Sr2GaVO6 (space group Fm-3m); PBEsol; highest zone-centre vibration of the computed cell 805.6 cm⁻¹
BeCdHgSe3 (space group P3m1), Ga substituting for Hg, 1 in 4; r²SCAN; lattice constant a 4.074 Å; lattice constant c 10.35 Å; mean distance from the doped site to its 4 nearest neighbours 2.467 Å; change in volume per atom -0.584 %
ordered Ge0.5Si2.5N4 (space group I-4), neutral point defect Ge_Si (site 2 of 2), supercell size: 28 atoms, reference: pure elements; r2SCAN+rVV10 (remark: doubtful: it includes the strain energy of another functional's geometry); formation energy 2.42 eV
Sc4Au4SnGe3 (space group P-43m); HSE06; theoretical band gap 0.47 eV
SiO2 (space group P6322), neutral point defect V_O (site 2 of 2), Si-rich case, periodic cell with 36 atoms; PET-OMat-S (machine-learned potential); formation energy 1.08 eV
(010)-oriented monoclinic HfO2 surface, film thickness 7.8 Å; HSE06@PBE; electron affinity 1.57 eV; vs experiment: HfO2 (phase not stated): electron affinity 2.5 eV
MgCd2ZnO4 (space group Pm), point defect As_O (next to 1 Cd, 1 Mg and 2 Zn), 6.25% As doping; PBEsol; lattice constant a 5.330 Å; lattice constant b 3.506 Å; lattice constant c 6.134 Å; mean distance from the doped site to its 4 nearest neighbours 2.514 Å; change in volume per atom 4.013 %
ordered Si0.25Ge0.75O2 (space group P3); PBEsol; formation energy -1.82 eV/atom
(11-20)-oriented AgInSn surface (space group P3m1), film thickness 8.7 Å; LDA; density of states within about 0.2 eV of the Fermi level 0.366 states/eV per atom
YInTe2Cl2 (space group Pc), sheet, 1 layer; PBE+D3(BJ); formation energy -1.20 eV/atom
GaSe, two-dimensional crystal, biaxially strained in-plane by +2%; PBEsol; ionization energy 5.78 eV
ZrSiC2 (space group P3m1), vanadium dopant on a Zr site (site 3 of 3), 16.7% V doping; PBE (remark: doubtful: the moment doesn't fit the electron count, so bands are partly filled on this k-mesh); theoretical widest gap near the Fermi level 0.249 eV; theoretical gap between filled and empty levels 0.000 eV
(10-10)-oriented WMo2 surface (space group P-3m1), film thickness 3.8 Å; PBEsol; theoretical band gap 0.00 eV
(11-20)-oriented PbCdSeTe surface (space group R3m), film thickness 6.5 Å; HSE06@PBE; ionization energy 5.39 eV
ordered Rb0.25Na0.75H (space group Pm-3m); PBE; volume 18.3 Å³/atom
galena (PbS), (001) surface plane, film thickness 17.7 Å; PBE; theoretical smallest direct gap 0.995 eV; vs experiment: bulk PbS (rocksalt, Fm-3m): smallest direct gap 0.41 eV (300 K)